Simulation summary

According to r²SCAN, L12 CuAu3 (uniaxial strain ∥ [001]: +2%) has a DOS within ~0.2 eV of E_F of 0.311 states/eV per atom, a ⟨v_F⟩ of 9.071 10⁵ m/s, a total energy per atom referenced to zero strain of 1.246 meV/atom and a uniaxial stress (+ tensile, − compressive) of 1.342 GPa.

At the GFN1-xTB (tight binding) level, trigonal Al4PAs3 (P3m1) shows a volume of 21.5 Å³ per atom.

According to SevenNet-0 (machine-learned potential), Ge3Si5 (Amm2) (+1% biaxial strain in the (100) plane) (remark: without LO-TO splitting) has a highest-frequency Γ mode without LO–TO splitting of 379 1/cm.

At the GGA-PBEsol level, a sheet of CdTeMoO6 shows an ionization potential of 8.02 eV.

At the GGA-PBE level, cubic Ni20Sc3B6 (Fm-3m) shows a maximum local spin moment of 0.000 μ_B.

At the PET-OMat-S (machine-learned potential) level, MnPdNi6 (P4/mmm) shows a G_VRH of 82.07 GPa, a Hill-averaged Young's modulus of 213.4 GPa, an elastic stiffness constant C11 of 240.6 GPa, an elastic stiffness constant C12 of 152.2 GPa, an elastic stiffness constant C13 of 142.6 GPa and an elastic stiffness constant C33 of 244.7 GPa.

According to HSE, a sheet of WMoS4 (+1.5% uniaxial strain in its plane, at right angles to a shortest lattice vector) has an ionization potential of 6.26 eV.

According to r²SCAN+rVV10, InAlP2 (R3m) has a conduction-band effective mass of 0.36 m0.

At the HSE06@PBE level, trigonal Nb2SrBa3O9 (P-3m1) (uniaxial strain ∥ [0001]: +2%) shows a calculated energy gap of 4.93 eV.

According to rev-vdW-DF2, monoclinic Pb3GeTe4 (Cm) (under 3 GPa pressure) has a conduction-band effective mass of 0.23 m0.

At the GGA-PBE level, In2Ga2P3Sb (Amm2) (-1.6% uniaxial strain along [100]) shows a volume of 25.7 Å³ per atom.

According to GGA-PBE, NaNCO (R3m) has a total (electronic + ionic) dielectric constant of 4.6.